Computed values

formula  space group  functional  result
beta-Si3N4  P63/m  r2SCAN meta-GGA  mean on site force constant (Si) 581 N/m; mean on site force constant (N) 460 N/m
Cu4SnP10  R3m  r2SCAN meta-GGA  mean on site force constant (Cu) 113 N/m; mean on site force constant (Sn) 76 N/m; mean on site force constant (P) 230 N/m
BaAl4O7  No. 15  r2SCAN meta-GGA  mean on site force constant (Ba) 103 N/m; mean on site force constant (Al) 461 N/m; mean on site force constant (O) 290 N/m
SrBiO(AsO4)  No. 2  r2SCAN meta-GGA  mean on site force constant (Sr) 110 N/m; mean on site force constant (Bi) 232 N/m; mean on site force constant (As) 781 N/m; mean on site force constant (O) 222 N/m
CuPt2S4  No. 10  r2SCAN meta-GGA  mean on site force constant (Cu) 62 N/m; mean on site force constant (Pt) 311 N/m; mean on site force constant (S) 184 N/m
D022 HfGa3  I4/mmm  r2SCAN meta-GGA  mean on site force constant (Hf) 197 N/m; mean on site force constant (Ga) 98 N/m
Na2C3O2  No. 15  r2SCAN meta-GGA  mean on site force constant (Na) 45 N/m; mean on site force constant (C) 680 N/m; mean on site force constant (O) 401 N/m
sulphohalite (Na6(SO4)2ClF)  -  r2SCAN meta-GGA  mean on site force constant (Na) 56 N/m; mean on site force constant (S) 1248 N/m; mean on site force constant (Cl) 42 N/m; mean on site force constant (O) 356 N/m; mean on site force constant (F) 105 N/m
Li4TaNb3O12  R3  r2SCAN meta-GGA  mean on site force constant (Li) 48 N/m; mean on site force constant (Ta) 538 N/m; mean on site force constant (Nb) 503 N/m; mean on site force constant (O) 220 N/m
Ba5Nb3O3F20  No. 176  r2SCAN meta-GGA  mean on site force constant (Ba) 97 N/m; mean on site force constant (Nb) 653 N/m; mean on site force constant (O) 266 N/m; mean on site force constant (F) 110 N/m
BaB5O7F3  No. 36  r2SCAN meta-GGA  mean on site force constant (Ba) 138 N/m; mean on site force constant (B) 589 N/m; mean on site force constant (O) 453 N/m; mean on site force constant (F) 204 N/m
FeIn(BO3)2  No. 148  r2SCAN+U  mean on site force constant (Fe) 243 N/m; mean on site force constant (In) 250 N/m; mean on site force constant (B) 611 N/m; mean on site force constant (O) 336 N/m
TiSi2O6  No. 15  r2SCAN meta-GGA  mean on site force constant (Ti) 418 N/m; mean on site force constant (Si) 731 N/m; mean on site force constant (O) 349 N/m
Tb5O4(SeO3)2Cl3  C2/m  r2SCAN meta-GGA  mean on site force constant (Tb) 220 N/m; mean on site force constant (Se) 532 N/m; mean on site force constant (Cl) 54 N/m; mean on site force constant (O) 214 N/m
copper aluminium diselenide (CuAlSe2)  No. 160  r2SCAN meta-GGA  mean on site force constant (Cu) 75 N/m; mean on site force constant (Al) 144 N/m; mean on site force constant (Se) 142 N/m
RbMn2Cl5  No. 63  r2SCAN+U+rVV10  mean on site force constant (Rb) 40 N/m; mean on site force constant (Mn) 81 N/m; mean on site force constant (Cl) 62 N/m
Mn2Ge  No. 194  r2SCAN meta-GGA  mean on site force constant (Mn) 107 N/m; mean on site force constant (Ge) 121 N/m
BiCuOS  P4/nmm  r2SCAN meta-GGA  mean on site force constant (Bi) 137 N/m; mean on site force constant (Cu) 36 N/m; mean on site force constant (O) 132 N/m; mean on site force constant (S) 88 N/m
C18H16MnN5O4  No. 2  r2SCAN+rVV10  mean on site force constant (Mn) 336 N/m; mean on site force constant (C) 794 N/m; mean on site force constant (O) 427 N/m; mean on site force constant (N) 661 N/m; mean on site force constant (H) 231 N/m
BaPr2ZnO5  No. 140  r2SCAN meta-GGA  mean on site force constant (Ba) 90 N/m; mean on site force constant (Pr) 217 N/m; mean on site force constant (Zn) 202 N/m; mean on site force constant (O) 136 N/m
Sr2ZnZrS5  No. 36  r2SCAN meta-GGA  mean on site force constant (Sr) 75 N/m; mean on site force constant (Zn) 108 N/m; mean on site force constant (Zr) 151 N/m; mean on site force constant (S) 111 N/m
LaMg2H7  No. 92  r2SCAN meta-GGA  mean on site force constant (La) 168 N/m; mean on site force constant (Mg) 101 N/m; mean on site force constant (H) 57 N/m
Fe7Co  No. 229  r2SCAN meta-GGA  mean on site force constant (Fe) 179 N/m; mean on site force constant (Co) 182 N/m
CsFeMo2O8  No. 147  r2SCAN+U  mean on site force constant (Cs) 28 N/m; mean on site force constant (Fe) 230 N/m; mean on site force constant (Mo) 974 N/m; mean on site force constant (O) 259 N/m